DFT results

At the HSE level, Cu₂CdCl₄ (space group P4̄2m, no. 111) shows a calculated band gap of 2.5 eV.
At the HSE level, valentinite (antimony sesquioxide) shows a calculated band gap of 3.2 eV. Experiment gives it an optical gap of 3.3 eV (orthorhombic).